First-principles data

The (110) surface plane of La₂OSe₂ [Cmc2₁] (film thickness 4.0 Å) was studied in DFT-PBEsol, where its mean distance to the nearest neighbour equals 2.476 Å, its distance between the film's outermost nuclei equals 3.958 Å and its shortest distance between two atoms equals 2.166 Å.
A 2D sheet of RhPoAt [C2/m] (3 ML) was studied in rev-vdW-DF2, where its ionization potential equals 4.3 eV.
Within MACE-MPA-0 (machine-learned potential), ZnHg₃S₄ [P6₃mc] is found to have an elastic Debye temperature of 185.1 K.
Within hybrid DFT (HSE06), the (112̄0) surface plane of LaYSeS [R3m] (film thickness 8.0 Å) is found to have a theoretical band gap of 0.0 eV.
Within hybrid DFT (HSE06), Ru₃Co₄Cu [Cm] is found to have a theoretical band gap of 0.0 eV.
YScPt [P6̄2m] was studied in PET-OMAD-S (machine-learned potential), where its elastic constant C44 equals 33.48 GPa, its Poisson's ratio (Hill average) equals 0.355, its longitudinal speed of sound in a polycrystal equals 3.957 km/s, its transverse speed of sound in a polycrystal equals 1.876 km/s and its elastic Debye temperature equals 224.9 K.
Within hybrid DFT (HSE06), BaSnGe [P2/c] is found to have a density of states within about 0.4 eV of the Fermi level of 0.105 states/eV per atom.
Within DFT (r2SCAN), the (110) surface of Ti3Ni5 [P4/mmm] (6.5 Å film) is found to have a density of states within about 0.2 eV of the Fermi level of 0.734 states/eV per atom.
MgY₂GeO₆ [R3̄] was studied in DFT-PBEsol (remark: without LO-TO splitting), where its highest zone-center phonon equals 710 cm-1.
The Fe_Sb⁰ defect in Ti₂FeCoSb₂ [P4̄m2] (vs. pure elements, 24 atoms/cell) was studied in DFT (r2SCAN) (remark: doubtful), where its formation energy equals 3.1 eV.
Within DFT-PBEsol, the Au_Ag defect in Nb₆PtAg [Pm3̄] (sublattice concentration 1/4) is found to have a density of states within about 0.4 eV of the Fermi level of 1.062 states/eV per atom.
Within r2SCAN+rVV10, Cd substituting for Ga in MnAu2Ga [Fm-3m] (1 in 8) is found to have a substitution energy of -0.1 eV.
The (100) surface of AlAsO4 [Cmmm] (9.0 Å film) was studied in vdW-DF-cx (remark: doubtful: it includes the strain energy of another functional's geometry), where its surface energy equals 2.5 J/m2.
The (100) surface plane of W₃Si₄ [I4/mmm] (film thickness 4.8 Å) was studied in DFT (r2SCAN), where its mean distance to the nearest neighbour equals 2.516 Å, its distance between the film's outermost nuclei equals 3.380 Å and its shortest distance between two atoms equals 2.404 Å.
Within DFT (r2SCAN), the Pb_Si defect in BaScSi [P4/nmm] (sublattice concentration 1/8) is found to have a substitution energy of 0.0 eV.
Within LAK, the Y_In defect (6-fold site) in Ni₂In₃ [P3̄m1] (dopant: Y, 16.7%) is found to have a density of states within about 0.4 eV of the Fermi level of 0.402 states/eV per atom.